{"compound": "H interstitial defect in amorphous InGaZnO4, cooling rate = 3 K/ps", "system": "q = -1, H–In = 1.70 Å, nearest O at 2.77 Å from H", "method": "r2SCAN meta-GGA", "remark": "a learned potential made the glass; this method's wavenumbers just missed their lab check", "highest harmonic wavenumber of H [cm-1]": 1843, "Bader charge of H [e]": -0.32}